Task: estimate the r2SCAN ΔSCF result for a Zn atom (neighbours O at 1.96, 1.96, 2.02 and 2.04 Å; nearest metal Zn at 3.10 Å; 2.66 Å from the defect) at interstitial H (charge +1; as a hydroxyl; nearest metals Zn at 2.4 Å, Zn at 2.4 Å, Zn at 2.5 Å, Zn at 2.6 Å and Zn at 2.7 Å) in amorphous In-Zn mixed oxide with a molar In-to-Zn ratio of 1:5 (remark: not checked against measurements; a learned potential made the glass; includes a lasting rearrangement of the glass; without the cell's charged background, about 0.2 eV higher per unit of positive charge).
Answer: Zn 2p chemical shift in binding energy, referenced to the average of all Zn sites in the defect-free film -0.37 eV

Q: What does LAK ΔSCF on r2SCAN geometries give for a Zn atom (with a share of the trapped electrons; neighbours O at 2.00, 2.02 and 2.03 Å; nearest metal In at 2.58 Å; 2.36 Å from the defect) at interstitial H (charge -1; as a hydroxyl; nearest metals Zn at 2.4 Å, Ga at 2.4 Å, Zn at 2.4 Å, Zn at 2.7 Å and Ga at 3.1 Å) in amorphous In-Ga-Zn oxide (In:Ga:Zn = 2:1:3) (remark: not checked against measurements; a learned potential made the glass; it may ionize in a larger cell; metals trap two of the electrons, and in HSE06 such forms are almost never as stable as charge +1; without the cell's charged background, about 0.2 eV higher per unit of positive charge)?
A: The Zn 2p chemical shift in binding energy, referenced to the average of all Zn sites in the defect-free film is -0.35 eV.

Task: estimate the r2SCAN ΔSCF result for a Zn atom (neighbours O at 1.90, 1.91 and 1.94 Å; nearest metal Zn at 2.83 Å) in amorphous Ga-Zn mixed oxide with a molar Ga-to-Zn ratio of 1:1 (defect-free quenched configuration #5) (remark: not checked against measurements; a learned potential made the glass).
Answer: Zn 2p chemical shift in binding energy, referenced to the average of all Zn sites in the defect-free film 0.71 eV

Q: What does LAK ΔSCF on r2SCAN geometries give for the nearest metal to an H on metal at interstitial H (charge -1) in a-In–Ga–Zn–O with cation ratio In:Ga:Zn = 1:2:1 (remark: not checked against measurements; a learned potential made the glass; without the cell's charged background, about 0.2 eV higher per unit of positive charge; most sites include a lasting rearrangement of the glass; most sites probably have a lower form)?
A: The lowest Zn 2p binding energy shift among 12 Zn sites with respect to the Zn average in the defect-free film is -0.47 eV, the Zn 2p BE shift vs. the defect-free film's Zn mean (highest of 12 sites occupied by Zn) is 0.48 eV, the site-averaged zinc 2p core-electron binding energy shift (ΔCEBE) for the 9 sites bonded to 3 oxygen and 1 hydrogen atoms, relative to the zinc mean in the defect-free film is -0.02 eV and the site-averaged zinc 2p core-electron binding energy shift (ΔCEBE) for the 3 sites bonded to 4 oxygen and 1 hydrogen atoms, relative to the zinc mean in the defect-free film is -0.09 eV.